## Bi4In2S9 (P-3c1)
r2SCAN+rVV10 results
rms displacement along one axis at 298 K (Bi): 0.119 Å
rms displacement along one axis at 298 K (In): 0.116 Å
rms displacement along one axis at 298 K (S): 0.119 Å

## monoclinic CaMg$_{5}$Se$_{6}$ (C2/m, monoclinic)
r2SCAN results
rms displacement along one axis at 298 K (Ca): 0.094 Å
rms displacement along one axis at 298 K (Mg): 0.110 Å
rms displacement along one axis at 298 K (Se): 0.090 Å